[DFT-r2SCAN] alpha-lithium aluminate (R-3m): minimum Al–O interatomic distance = 1.91 Å, minimum Li–O interatomic distance = 2.10 Å
[DFT-r2SCAN] eta-Mn3N2 (I4/mmm), at 300 K (remark: metallic, and in good metals electrons carry most of the heat; the lattice part leaves out scattering by electrons, so may be too high): electronic thermal conductivity at 300 K from the Wiedemann–Franz law (PBEsol) = 12 W/(m·K), phonon thermal conductivity (κph) = 21 W/(m·K), isotopically pure lattice thermal conductivity = 21 W/(m·K), phonon thermal conductivity κph in grains of size 100 nm = 15 W/(m·K), thermal diffusivity due to phonons = 6.5 mm²/s, constant-volume heat capacity = 3.20 MJ/(m³ K), anharmonic phonon linewidth as a percentage of phonon frequency (weighted by heat capacity) = 1.0